DFT results

ZnNi3O4 (Pm-3m) | r2SCAN (remark: not the ground state; doubtful) | energy relative to the composition-weighted average of NiO and ZnO in their Fm-3m forms: 5.750 meV per atom